Computed values

theta-Al2O3, N–F complex (N_{O}–F_{O}), charge -1, spin 1/2, on the O site with 3 Al at a mean 1.83 Å and the O site with 4 Al at a mean 1.93 Å, about C1 symmetry, nucleus: Al with 4 O at 1.78 to 1.85 Å, 2.6 Å from the atom with the most spin / PBEsol on HSE06 geometries (remark: this charge is never the stable one; the isotropic part lacks core polarization) / a_iso(²⁷Al) 220 MHz / ²⁷Al anisotropic hyperfine constant b (A∥ = a + 2b) 12.9 MHz
wurtzite AlN (P63mc), Be on Al's site next to Si on Al's site, charge +1, spin 1/2, about Cs symmetry, nucleus: Al with 4 N at 1.89 to 1.90 Å, 2.84 Å from the atom with the most spin / PBEsol on HSE06 geometries (remark: the isotropic part lacks core polarization) / a_iso(²⁷Al) 7.67 MHz / ²⁷Al anisotropic hyperfine constant b (A∥ = a + 2b) 0.47 MHz
rutile GeO2, Al–Al complex (Al_{Ge}–Al_{Ge}), charge -1, spin 1/2, about Cs symmetry, nucleus: Al with 6 O at 1.84 to 2.01 Å, part of the defect, 2.01 Å from the atom with the most spin / HSE06 (remark: the isotropic part lacks core polarization) / a_iso(²⁷Al) -12.8 MHz / ²⁷Al anisotropic hyperfine constant b (A∥ = a + 2b) 0.95 MHz
sinoite (Si2N2O), B–Al complex (B_{Si}–Al_{Si}), charge +1, spin 3/2, about C1 symmetry, nucleus: Al with 1 O at 1.67 Å and 3 N at 1.79 to 1.90 Å, part of the defect, 1.89 Å from the atom with the most spin / HSE06 (remark: the isotropic part lacks core polarization) / a_iso(²⁷Al) -17.1 MHz / ²⁷Al anisotropic hyperfine constant b (A∥ = a + 2b) 0.29 MHz
4H-SiC (P63mc), Al on Si's site next to Be on Si's site, 4H polytype, charge 0, spin 1/2, on the hexagonal site of Si and the quasi-cubic site of Si, about Cs symmetry, nucleus: Al with 4 C at 1.95 to 2.08 Å, part of the defect, 4.46 Å from the atom with the most spin / DD-PBE0 on HSE06 geometries (remark: the ground state is unsure; may be spin-contaminated; the isotropic part lacks core polarization) / a_iso(²⁷Al) 10.0 MHz / ²⁷Al anisotropic hyperfine constant b (A∥ = a + 2b) -2.94 MHz
monoclinic HfO2, S–Al complex (S_{O}–Al_{Hf}), charge 0, spin 1/2, on the O site with 3 Hf at a mean 2.08 Å, about C1 symmetry, nucleus: Al with 4 O at 1.76 to 2.09 Å and 1 S at 2.25 Å, part of the defect, 2.25 Å from the atom with the most spin / DD-PBE0 on HSE06 geometries (remark: this charge is never the stable one; the isotropic part lacks core polarization) / a_iso(²⁷Al) -7.76 MHz / ²⁷Al anisotropic hyperfine constant b (A∥ = a + 2b) 0.85 MHz
C-type Y2O3, substitutional Al on the Y site, charge +2, spin 1, on the Y site with 6 O at a mean 2.28 Å, about C2 symmetry, nucleus: Al with 4 O at 1.82 to 1.86 Å, part of the defect, 2.89 Å from the atom with the most spin / r2SCAN on HSE06 geometries (remark: the isotropic part lacks core polarization) / a_iso(²⁷Al) -5.10 MHz / ²⁷Al anisotropic hyperfine constant b (A∥ = a + 2b) 0.16 MHz